Within r²SCAN + Landauer transport, the Σ17 (334)[1-10] symmetric tilt grain boundary in bcc Nb (remark: this method missed its lab check; may not be converged) is found to have an AR of 0.518 fΩ m², an electron reflection coefficient R (mean) of 49.2 % and an area-normalized Landauer conductance of 0.9511 ×10¹⁵ S/m².
the Σ3 (22-1)/(001)[1-10] asymmetric tilt grain boundary in CsCl-type IrAl was studied in PBEsol + Landauer transport (remark: the same calculation in r2SCAN missed its lab check on pure metals' clean boundaries), where its AR equals 8.38 fΩ m², its 1 − T̄ for electrons incident from the (22-1) grain (T̄ = mean transmission probability) equals 73.0 %, its 1 − T̄ for electrons incident from the (001) grain (T̄ = mean transmission probability) equals 74.4 % and its area-normalized Landauer conductance equals 0.08789 ×10¹⁵ S/m².
Within LAK + Landauer transport, the Σ35 (513)[11-2] symmetric tilt grain boundary in rock-salt TiC (remark: the same calculation in r2SCAN missed its lab check on pure metals' clean boundaries) is found to have an AR of 9.72 fΩ m², an electron reflection coefficient R (mean) of 76.1 % and an area-normalized Landauer conductance of 0.07824 ×10¹⁵ S/m².
Within r²SCAN + Landauer transport, the Σ39 (111) twist grain boundary in fcc Al (remark: this method missed its lab check) is found to have an AR of 0.293 fΩ m², an electron reflection coefficient R (mean) of 29.1 % and an area-normalized Landauer conductance of 0.9920 ×10¹⁵ S/m².
the hcp Ru(0001) / 7 atomic planes of N-terminated rock-salt TiN(111) / fcc Rh(111) junction (listed from the bottom up, matched at 9:7:9 surface cells, strained by up to 1.4%, each crystal's close-packed rows turned from the last one's by 19° then 19°) was studied in PBEsol + Landauer transport (remark: the same calculation in r2SCAN missed its lab check on sharp joins of pure metals; an idealized interface), where its AR equals 1.94 fΩ m², its mean probability of electron backscattering into the lower Ru for incidence from that side equals 76.2 %, its average probability that an electron coming from the upper Rh is reflected equals 81.4 % and its area-normalized Landauer conductance equals 0.4070 ×10¹⁵ S/m².
Within PBEsol + Landauer transport, the bcc W(110) / about 10 Å of melt-quenched TiN / bcc W(110) junction (the lowest in energy of 3 small samples, listed from the bottom up, close-packed rows parallel) (remark: the same calculation in r2SCAN missed its lab check on sharp joins of pure metals; a learned potential made the glass; the film is partly ordered) is found to have an AR of 3.84 fΩ m², an electron reflection coefficient R (mean) of 77.3 % and an area-normalized Landauer conductance of 0.2016 ×10¹⁵ S/m².
Within PBEsol + Landauer transport, the Σ57 (774)[1-10] symmetric tilt grain boundary in bcc W (remark: the same calculation in r2SCAN missed its lab check) is found to have an AR of 1.45 fΩ m², an electron reflection coefficient R (mean) of 57.1 % and an area-normalized Landauer conductance of 0.3944 ×10¹⁵ S/m².
Within r²SCAN + Landauer transport, the C54 TiSi2(001) / rock-salt TiN(001) junction (listed from the bottom up, matched at 7:15 surface cells, strained by up to 1.5%, each crystal's close-packed rows turned from the last one's by 2°, with a the shortest axis and c the longest) (remark: this method missed its lab check on sharp joins of pure metals; an idealized interface; a lower structure may exist) is found to have an AR of 2.09 fΩ m², a mean electron reflection coefficient for incidence from the bottom TiSi2 layer of 46.0 %, a mean electron reflection probability for incidence from the upper TiN of 74.4 % and an area-normalized Landauer conductance of 0.2877 ×10¹⁵ S/m².
the fcc Ir(111)/bcc W(110)/fcc Ir(111) sandwich with 7 atomic layers of W (listed from the bottom up, matched at 15:14:15 surface cells, strained by up to 1.8%, each crystal's close-packed rows turned from the last one's by 11° then 11°, the two leads twinned) was studied in LAK + Landauer transport (remark: the same calculation in r2SCAN missed its lab check on sharp joins of pure metals; an idealized interface), where its AR equals 2.70 fΩ m², its electron reflection coefficient R (mean) equals 83.3 % and its area-normalized Landauer conductance equals 0.3084 ×10¹⁵ S/m².
Within LAK + Landauer transport, the fcc Ir(111)/Ir(111) interface with 3.5 × 10¹⁴ Cl atoms/cm² between the two sides (listed from the bottom up, close-packed rows parallel, the two leads twinned) (remark: the same calculation in r2SCAN missed its lab check on sharp joins of pure metals; an idealized interface) is found to have an AR of 0.644 fΩ m², an electron reflection coefficient R (mean) of 54.5 % and an area-normalized Landauer conductance of 0.8466 ×10¹⁵ S/m².
Within LAK + Landauer transport, the C54 TiSi2(001) / 4 atomic planes of bcc W(110) / C54 TiSi2(001) junction (listed from the bottom up, matched at 4:11:4 surface cells, strained by up to 2.2%, each crystal's close-packed rows turned from the last one's by 13° then 13°, with a the shortest axis and c the longest) (remark: the same calculation in r2SCAN missed its lab check on sharp joins of pure metals; an idealized interface) is found to have an AR of 2.96 fΩ m², an electron reflection coefficient R (mean) of 61.2 % and an area-normalized Landauer conductance of 0.2069 ×10¹⁵ S/m².
Within LAK + Landauer transport, the fcc Ir(111) / C54 TiSi2(001) junction (listed from the bottom up, matched at 3:1 surface cells, strained by up to 0.7%, close-packed rows parallel, with a the shortest axis and c the longest) (remark: the same calculation in r2SCAN missed its lab check on sharp joins of pure metals; an idealized interface) is found to have an AR of 1.50 fΩ m², a mean probability of electron backscattering into the lower Ir for incidence from that side of 79.7 %, a mean electron reflection probability for incidence from the upper TiSi2 of 32.9 % and an area-normalized Landauer conductance of 0.3745 ×10¹⁵ S/m².
Within PBEsol + Landauer transport, the bcc W(110) / 7 atomic planes of Ta-terminated rock-salt TaN(111) / fcc Cu(111) junction (listed from the bottom up, matched at 10:9:12 surface cells, strained by up to 4.1%, each crystal's close-packed rows turned from the last one's by 0° then 29°) (remark: the same calculation in r2SCAN missed its lab check on sharp joins of pure metals; an idealized interface; a lower structure may exist) is found to have an AR of 3.13 fΩ m², a mean probability of electron backscattering into the lower W for incidence from that side of 73.5 %, an average probability that an electron coming from the upper Cu is reflected of 78.1 % and an area-normalized Landauer conductance of 0.2426 ×10¹⁵ S/m².
Within PBEsol with spin–orbit coupling + Landauer transport, the Au(111)/Cu(111) interface between fcc Au and fcc Cu (listed from the bottom up, matched at 3:4 surface cells, strained by up to 0.1%, each crystal's close-packed rows turned from the last one's by 30°) (remark: the same calculation in r2SCAN missed its lab check; an idealized interface) is found to have an AR of 0.262 fΩ m², a mean probability of electron backscattering into the lower Au for incidence from that side of 8.96 %, an average probability that an electron coming from the upper Cu is reflected of 31.2 % and an area-normalized Landauer conductance of 0.7670 ×10¹⁵ S/m².
a twin boundary on the (0001) plane of WC-type TaN was studied in r²SCAN + Landauer transport (remark: this method missed its lab check on pure metals' clean boundaries; sensitive to the cell, as the crystal has few channels; may not be converged), where its AR equals 101 fΩ m², its electron reflection coefficient R (mean) equals 70.2 % and its area-normalized Landauer conductance equals 0.006940 ×10¹⁵ S/m².
the Σ17 (530)[001] symmetric tilt grain boundary in CsCl-type RuAl was studied in LAK + Landauer transport (remark: the same calculation in r2SCAN missed its lab check on pure metals' clean boundaries), where its AR equals 1.48 fΩ m², its electron reflection coefficient R (mean) equals 66.5 % and its area-normalized Landauer conductance equals 0.4492 ×10¹⁵ S/m².